{"compound": "orthorhombic indium monoiodide", "space_group": "Cmcm", "system": "at 4 GPa", "method": "DFT (PBEsol)", "d_max from I to its first coordination shell [Å]": 3.254, "ΔV/V [%]": -12.21}